Computed values

Mo Σ13(510) grain boundary
functional: DFT (r2SCAN)
grain boundary energy (GBE): 1.95 J/m2
excess volume per unit area: 0.236 angstrom
grain boundary specific resistivity: 0.576 fΩ m²

(11-22) GB in Ru
functional: DFT (r2SCAN)
grain boundary energy (GBE): 0.78 J/m2
excess volume per unit area: 0.133 angstrom
grain boundary specific resistivity: 0.403 fΩ m²

Σ = 19 (331) copper grain boundary
functional: DFT (r2SCAN)
grain boundary energy (GBE): 0.916 J/m2
excess volume per unit area: 0.262 angstrom
grain boundary specific resistivity: 0.204 fΩ m²